DFT results

compound	symmetry	functional	remark	result	experiment
C$_{12}$H$_{8}$FeMoN$_{2}$O$_{4}$	P2$_{1}$/m	r2SCAN+rVV10	-	enthalpy of formation -0.39 eV per atom	-
MnN$_{4}$SrTa$_{2}$	Cmcm	r2SCAN meta-GGA	-	magnetic moment per atom 0.00 μB/atom	-
GdSSeTl	R3m	r2SCAN+rVV10	-	Gd–S nearest-neighbor distance 2.77 Å; Gd–Se nearest-neighbor distance 2.90 Å; Tl–Se nearest-neighbor distance 3.24 Å	-
Tm2Ti2O7	Fd-3m	HSE06 hybrid DFT	4f levels left out	computed smallest valence-to-conduction band separation at the same k-point 4.42 eV	-
hexagonal close-packed Ni	-	r2SCAN meta-GGA	-	enthalpy of formation 0.05 eV per atom	-
Ag$_{3}$F$_{8}$Sb	C222	r2SCAN+rVV10	-	hole eff. mass (a direction) 2.9 mₑ; m*$_{h}$,∥c 9.4 mₑ	-
Er$_{2}$Na$_{3}$SbTe$_{6}$	C2/m	r2SCAN+rVV10	-	electron effective mass m$_{e}$* at 13° to [101] 0.80 mₑ; electron effective mass m$_{e}$* at 11° to [10$\bar{1}$] 1.0 mₑ; m$_{e}$* along b 1.2 mₑ	-
K$_{3}$N$_{6}$Pa$_{2}$U	C2/m	r2SCAN meta-GGA	-	magnetic moment per atom 0.00 μB/atom	-
Am$_{6}$HfO$_{12}$	R$\bar{3}$	r2SCAN meta-GGA	-	(ρλ)_max (worst transport axis) 91.5 ×10⁻¹⁶ Ω m²; degree of transport spin polarisation 100 %	-
Ag$_{2}$Ga$_{5}$Mg$_{4}$	P2/m	r2SCAN meta-GGA	-	average volume of magnesium atoms by Bader partitioning 6.5 Å^3; average volume of silver atoms by Bader partitioning 25.5 Å^3; average volume of gallium atoms by Bader partitioning 24.7 Å^3	-
Cl$_{8}$Co$_{2}$Cs$_{3}$Rb	P$\bar{3}$m1	r2SCAN+U+rVV10 shifted to the HSE06 gap	-	refractive index n (λ → ∞) 1.61; high-frequency relative permittivity 2.60; index of refraction at 589 nm 1.63; long-wavelength birefringence 0.036; refractive-index anisotropy at 589 nm 0.039; Abbe number 44	-
FeLaN$_{2}$	P3$_{1}$21	HSE06 hybrid DFT	-	computed band gap 2.49 eV	-
AlCrMn$_{2}$	P4/mmm	r2SCAN meta-GGA	-	R(450 nm) 48 %; R(550 nm) 47 %; R(633 nm) 47 %; R(650 nm) 47 %	-
PRbSe$_{6}$	Pca2$_{1}$	r2SCAN+rVV10	-	P–Se nearest-neighbor distance 2.16 Å; d$_{NN}$(Se–Se) 2.36 Å; Rb–Se nearest-neighbor distance 3.42 Å	-
ClI$_{2}$Na$_{7}$O$_{2}$	I4/mmm	r2SCAN meta-GGA	-	electron DOS mass m$_{de}$ 0.34 mₑ; 300 K effective density of conduction-band states N$_{C}$ 5.1e+18 per cm³; energy separation between the two lowest conduction bands 1.30 eV; hole effective mass m$_{p}$* 8.2 mₑ; hole density-of-states effective mass 10 mₑ; effective valence band density of states (300 K) 8.2e+20 per cm³	-
AgAlMg$_{14}$	P4/mmm	r2SCAN meta-GGA	-	N(E$_{F}$) 0.37 per eV per atom	-
monoclinic Cu$_{2}$GeS$_{3}$	-	r2SCAN shifted to the HSE06 gap	-	computed blueshift of the absorption onset from the bandgap 0.05 eV; photon energy at which the direct absorption coefficient reaches 10 μm⁻¹ 1.73 eV; direct contribution to the absorption coefficient at 589 nm 20 per μm; ideal solar conversion efficiency of a 0.5 micron thick PV cell without phonon-assisted absorption 31.7 %	-
CdSeTeZn	P3m1	r2SCAN meta-GGA	-	electronic band gap at the r2SCAN level without SOC 0.37 eV	-
Cu$_{2}$GeTe$_{4}$Zn	I$\bar{4}$	r2SCAN+rVV10	-	elastic shear modulus 26.9 GPa; E 69.8 GPa; Poisson ratio 0.30; ρ 6.02 g cm⁻³; bulk modulus 57.1 GPa; universal anisotropy index A^U 0.72	Cu2GeTe4Zn (stannite, I-42m): density = 6.067 g/cm³ (300 K, X-ray)
CoS	P4/m	HSE06 hybrid DFT	-	computed smallest valence-to-conduction band separation at the same k-point 2.54 eV	-
F$_{6}$GaMgRb	Imma	HSE06 hybrid DFT	-	computed band gap 7.97 eV	-
C$_{2}$GaMn$_{4}$Sn	P$\bar{6}$m2	r2SCAN meta-GGA	-	modulus of the C atomic spin moment with SO coupling 0.30 μ_B	-
Br$_{2}$ClMnRb	R$\bar{3}$m	r2SCAN+U+rVV10	-	enthalpy of formation -1.70 eV per atom	-
C8H8CdN4S2	C2/c	r2SCAN+rVV10 shifted to the HSE06 gap	-	photon energy at which the direct absorption coefficient reaches 1 μm⁻¹ 4.51 eV; computed blueshift of the absorption onset from the bandgap 0.14 eV; photon energy at which the direct absorption coefficient reaches 10 μm⁻¹ 4.63 eV; direct contribution to the absorption coefficient at 589 nm 0.00 per μm; ideal solar conversion efficiency of a 0.5 micron thick PV cell without phonon-assisted absorption 0.0 %	-